| crystal | symmetry | system | method | calculated lowest direct bandgap [eV] |
|---|---|---|---|---|
| LuBi2O4Cl | P4/mmm | -0.5% biaxial strain in the (001) plane | HSE06@PBE | 2.947 |
| Li2BiAsF12 | P-1 | +1.6% biaxial strain in the (001) plane, other dimensions held | B3LYP | 4.959 |